Calculated properties

HSE predicts that the complex formed by the copper interstitial and a calcium-on-hafnium substitution in baddeleyite-type hafnia (charge 0, spin 1/2, about C1 symmetry, nucleus: Cu with 4 O at 1.90 to 1.94 Å, 1 Ca at 2.52 Å and 1 Hf at 2.58 Å, part of the defect and with the most spin) (remark: not checked against measurements) has a ⁶³Cu NQCC (eQV_zz/h) of 23.1 MHz and an asymmetry parameter η of 0.21.